First-principles data

Q: What does r2SCAN give for an In atom (with a share of the trapped electrons; neighbours O at 2.20, 2.21 and 2.22 Å; nearest metal In at 2.81 Å; 2.24 Å from the defect) at an O vacancy (charge 0; the missing O was bonded to 3 In and 1 Ga; nearest metals In at 2.0 Å, Ga at 2.0 Å, In at 2.2 Å, In at 2.5 Å and Zn at 3.5 Å) in amorphous InGaZnO4 of low density (4.75 g/cm³) (remark: a learned potential made the glass)?
A: The Δn_s in the atomic sphere relative to the same atom without the defect is 0.19.